trigonal Zr2Mo2S5Te3 in P3m1
functional: DFT (LDA)
remark: doubtful: it includes the strain energy of another functional's geometry
formation energy from the elements: -0.93 eV per atom

monoclinic InZnGeN3 in Cc
functional: hybrid DFT (HSE06)
electron band mass: 0.17 m0